1. tetragonal In$_{3}$BSb$_{4}$ (P4/mmm): HSE06 calculated bandgap 0.00 eV
2. triclinic C$_{11}$H$_{24}$Cl$_{6}$Tl$_{2}$Te$_{2}$ (P$\bar{1}$): DD-RSH-CAM calculated bandgap 5.00 eV
3. triclinic C$_{7}$H$_{10}$Se$_{5}$ (P1): HSE06 calculated bandgap 2.37 eV
4. monoclinic Sn$_{2}$Mo$_{2}$Se$_{3}$Te$_{5}$ (Cm), P = 8 GPa: HSE06 calculated bandgap 0.00 eV
5. Ga8P7Sb (I-42m): WC calculated bandgap 1.10 eV
6. monoclinic SbSe$_{2}$ (C2/m), biaxial ε$_{∥}$ = -2%, (001) plane: rVV10 calculated bandgap 0.48 eV
7. tetragonal Ga$_{7}$AsSb$_{6}$ (I$\bar{4}$m2): GGA-PBEsol calculated bandgap 0.00 eV
8. tetragonal Nb$_{3}$Ni$_{4}$ (I4/mmm), biaxial ε$_{∥}$ = +1.5%, (110) plane: GGA-PBEsol calculated bandgap 0.00 eV
9. tetragonal TiGeSe (P4/nmm): HSE06 calculated bandgap 0.00 eV
10. ZnAs2Te (R3m), +1% biaxial strain in the (0001) plane: HSE06+D3 calculated bandgap 0.91 eV
11. Hf2Zr2C2SeS (P-6m2), P-6m2 order with 32% unlike pairs: r²SCAN-L calculated bandgap 0.00 eV
12. hexagonal Mg$_{6}$MnAs$_{2}$ (P$\bar{6}$2m), uniaxial [0001] strain of +1.5%: HSE06 calculated bandgap 0.00 eV
13. tetragonal Pb$_{2}$OF$_{2}$ (P4$_{2}$/nmc), lattice parameters set to Sn$_{2}$OF$_{2}$ values: PBE0@PBE calculated bandgap 4.12 eV
14. triclinic C$_{10}$H$_{20}$N$_{6}$NiO$_{8}$S$_{2}$ (P$\bar{1}$): DSH calculated bandgap 7.09 eV
15. rhombohedral C$_{3}$H$_{12}$GaN (R3m), P = 2 GPa: HSE06+D3 calculated bandgap 6.80 eV
16. tetragonal Ni$_{12}$SnSi$_{3}$ (P4/mmm): optB86b-vdW calculated bandgap 0.00 eV